Simulation summary

Calculations on CsLi2BS3 (space group Pnma) with r2SCAN meta-GGA yield a density of 2.60 g/cm³, an energy above competing phases of -5 meV/atom and a cohesive energy of 3.95 eV/atom. Calculations on cubic Pd4Au3Hg (space group Im-3m) with DFT (PBE) yield a density of 14.87 g/cm³, an energy above competing phases of -14 meV/atom, a cohesive energy of 3.15 eV/atom and a states at Fermi level of 0.28 per eV per atom.